Simulation summary

hcp holmium
functional: revTPSS
remark: 4f moments left out
spin moment per Ho atom: 0.00 μ_B
expt.: ordered moment 9.7 μB (for Ho, neutron diffraction)